Calculated properties

Compound	Method	Remark	Reaction energy for separately adsorbed reactants and products [eV]
cyclo[C(CCH)CHCH(O)CHCHCH]* + O* → cyclo[C(CC)CHCH(O)CHCHCH]* + OH* on Mo(111)	RPBE//rev-vdW-DF2	not checked against measurements	-0.20